Computed values

* TiMoC (P3m1): WC density of states within about 0.4 eV of the Fermi level 0.606 states/eV per atom
* orthorhombic PtSi (Pnma): rev-vdW-DF2 density of states within about 0.4 eV of the Fermi level 0.254 states/eV per atom
* WTi3O8 (Cmmm), neutral V_Ti (site 1 of 2), 24-atom simulation cell: PBEsol (remark: doubtful) density of states within about 0.4 eV of the Fermi level 0.000 states/eV per atom
* ordered Sn0.25Ge0.75 (P-4m2), neutral Li_i, 32-atom simulation cell: SCAN density of states within about 0.4 eV of the Fermi level 0.119 states/eV per atom
* ordered TiSe1.5Te0.5 (P3m1), As_Se (site 3 of 3), site fraction 1/12: rev-vdW-DF2 density of states within about 0.4 eV of the Fermi level 0.638 states/eV per atom
* ZrTiSi4 (Pm): r2SCAN density of states within about 0.4 eV of the Fermi level 0.259 states/eV per atom
* chromium monoboride (CrB) (Cmcm), C_B, site fraction 1/12: AM05 density of states within about 0.4 eV of the Fermi level 0.694 states/eV per atom
* cubic Laves phase TaCo2: PBE density of states within about 0.4 eV of the Fermi level 1.451 states/eV per atom, spin polarisation near the Fermi level -12.29 %, largest spin moment on one atom 0.337 μB
* B2NAs (P1): rVV10 density of states within about 0.4 eV of the Fermi level 0.166 states/eV per atom
* TaMoN2 (P3m1), neutral V_Mo (site 1 of 2), 32-atom simulation cell: r2SCAN density of states within about 0.4 eV of the Fermi level 0.306 states/eV per atom
* Hf2CN (P4/mmm), neutral V_N, 32-atom simulation cell: PBE density of states within about 0.4 eV of the Fermi level 0.228 states/eV per atom
* MoReS2Te2 (Imm2): PBE density of states within about 0.4 eV of the Fermi level 0.412 states/eV per atom
* TaMoSe4 (P-6m2), Bi substituting for Se (next to 3 Mo), 1 in 16: rev-vdW-DF2 (remark: doubtful) density of states within about 0.4 eV of the Fermi level 0.510 states/eV per atom
* 1T-iridium ditelluride, Sb_Te, site fraction 1/18: PBE+D3(BJ) density of states within about 0.4 eV of the Fermi level 0.553 states/eV per atom
* ZrTiTe2P, two-dimensional (2D) nanosheet: r2SCAN density of states within about 0.4 eV of the Fermi level 0.381 states/eV per atom
* Hf5Ga3 (P63/mcm): PBEsol (remark: doubtful: the average over energy may be far from the value at the Fermi level itself, and can even change the other way) density of states within about 0.4 eV of the Fermi level 0.718 states/eV per atom
* MgYAg (P31m), neutral Ag_Y, 27-atom simulation cell: r2SCAN+D3(BJ)-ATM density of states within about 0.4 eV of the Fermi level 0.746 states/eV per atom
* TaWS4 (P-6m2), Cl_S (next to 3 Ta), dopant: Cl, 25%: r2SCAN (remark: doubtful: the average over energy may be far from the value at the Fermi level itself, and can even change the other way) density of states within about 0.4 eV of the Fermi level 0.021 states/eV per atom
* AlB2-type yttrium diboride, neutral O_i, 24-atom simulation cell: PBEsol density of states within about 0.4 eV of the Fermi level 0.291 states/eV per atom
* Li2AuCd (Fm-3m), Hg_Au, dopant: Hg, 12.5%: PBEsol density of states within about 0.4 eV of the Fermi level 0.289 states/eV per atom
* η2-AlCu (C2/m), Sn substituting for Al (next to 6 Al and 6 Cu), 1 in 15: PBEsol density of states within about 0.4 eV of the Fermi level 0.211 states/eV per atom
* Ge2SiC (P3m1): r2SCAN density of states within about 0.4 eV of the Fermi level 0.122 states/eV per atom
* epsilon-FeSi-type nickel monosilicide, Bi_Si, dopant: Bi, 6.25%: rev-vdW-DF2 density of states within about 0.4 eV of the Fermi level 0.356 states/eV per atom
* ZrBe5 (R32): PBEsol density of states within about 0.4 eV of the Fermi level 0.317 states/eV per atom
* NaAgSc2Te2Se2 (P4/mmm), Zn substituting for Ag, 1 in 4: r2SCAN density of states within about 0.4 eV of the Fermi level 0.224 states/eV per atom
* Ti2NF2Br (Pmmm): PBE density of states within about 0.4 eV of the Fermi level 0.389 states/eV per atom
* YbTlSSe (R3m), neutral S_Se, 28-atom simulation cell: r2SCAN density of states within about 0.4 eV of the Fermi level 1.264 states/eV per atom
* LiIn3 (Pm-3m), Ge substituting for In, 1 in 24: PBEsol density of states within about 0.4 eV of the Fermi level 0.371 states/eV per atom
* ThB2C (R-3m): r2SCAN+D3(BJ) density of states within about 0.4 eV of the Fermi level 0.218 states/eV per atom
* ordered NbS0.75Se1.25 (P3m1), Br_Se (site 5 of 5), site fraction 1/15: PBE+D3(BJ) (remark: doubtful) density of states within about 0.4 eV of the Fermi level 0.683 states/eV per atom
* AgAl5 (C2/m): PBEsol density of states within about 0.4 eV of the Fermi level 0.356 states/eV per atom
* Hf2ZrScSi2Ge2 (Pm): RPBE density of states within about 0.4 eV of the Fermi level 0.385 states/eV per atom